- ordered Al₀.₇₅Ga₀.₂₅Sb in P-43m, -2% biaxial strain in the (001) plane: PET-OMAD-S (machine-learned potential) atomic volume 28.4 Å³/atom
- Ge2 Si3 Sn1 in Imm2, +1.2% biaxial strain in the (001) plane: PET-OMAD-S (machine-learned potential) atomic volume 23.2 Å³/atom
- Au1 Ni3 in Fm-3m: DFT-PBEsol atomic volume 12.1 Å³/atom
- Ba2 O6 Sn1 Ti1 in P4/mmm, +3% biaxial strain in the (110) plane: PW91 atomic volume 14.5 Å³/atom
- TiNbMo2 in C2/m: DFT (LDA) atomic volume 15.6 Å³/atom
- orthorhombic lutetium chromite, at 6 GPa: PET-OMat-S+D3(BJ) (machine-learned potential) (remark: not the ground state) atomic volume 10.4 Å³/atom
- Cs2SnPbCl6 in P4/mmm, +2% biaxial strain in the (001) plane: optB88-vdW atomic volume 36.5 Å³/atom
- Mo1 S2 Se2 W1 in P-6m2, +0.75% uniaxial strain along [1-100]: PBE+D3(BJ) atomic volume 18.6 Å³/atom